Simulation summary

Crystal	Case	Theory	Remark	Initial-state O 1s binding-energy shift (relative to its element's mean in the defect-free film) [eV]	Initial-state O 1s binding-energy shift (relative to the same atom without the defect) [eV]
amorphous phase of InGaZnO₄ (270 K/ps quench)	O atom (bonded to 1 Ga and 3 Zn; 3.88 Å from the defect) at an O vacancy holding one H (charge +1; as H on metal; the missing O was bonded to 1 In, 1 Ga and 2 Zn; nearest metals Ga at 1.9 Å, Zn at 2.0 Å, In at 2.1 Å, Zn at 2.6 Å and Ga at 3.5 Å)	DFT (r2SCAN)	not checked against measurements; a learned potential made the glass; without the cell's charged background, about 0.2 eV higher per unit of positive charge; with the core hole its sign may differ	-0.15	-0.05